* (2̄12) twin boundary in m-HfO₂: DFT-HSE06 (remark: from thin grains and few k-points, so it can be tenths of an eV off; the two grains' band edges are offset, which narrows the gap; may depend on the cell's size) theoretical band gap 5.44 eV, highest occupied level relative to the bulk valence band maximum 0.05 eV, lowest empty level relative to the bulk conduction band minimum 0.02 eV
* In1 P1 (space group F4̄3m, no. 216), (110) cleavage through a layer of interstitial H, cleavage between two atomic planes spaced 2.09 Å, exposing In and P on each face, electrically neutral cell, H areal density in the plane 4.05 atoms/nm² or 1 per primitive mesh: DFT-r2SCAN (remark: on a k-mesh that may miss the band edges) theoretical band gap (at a rigid opening of 0.25 Å) 0.00 eV, theoretical band gap (at a rigid opening of 0.45 Å) 0.00 eV, theoretical band gap (at a rigid opening of 0.55 Å) 0.00 eV, theoretical band gap (at a rigid opening of 0.65 Å) 0.00 eV, theoretical band gap (at a rigid opening of 0.9 Å) 0.00 eV, theoretical band gap (at a rigid opening of 1.4 Å) 0.00 eV
* C1 Si1 (space group P6₃mc, no. 186), 4H, biaxial tension, ε_xx = ε_yy, σ_zz = 0, z ⊥ (101̄0): HSE06 on r²SCAN geometries (remark: past the first instability in r2SCAN; on a coarse k-mesh that may miss the band edges) band gap (at r2SCAN's highest stress) 1.43 eV
* Si (space group Fd3̄m, no. 227), ordered alloy formed by replacing 1 out of every 16 Si atoms with In, F4̄3m Si₁₅In cell, zero net charge, [111] tensile loading, transverse and shear stresses relaxed: HSE06 on r²SCAN geometries (remark: on a coarse k-mesh that may miss the band edges) band gap (from the highest filled to the lowest empty level, so zero if the guest adds carriers, at r2SCAN's highest stress) 0.00 eV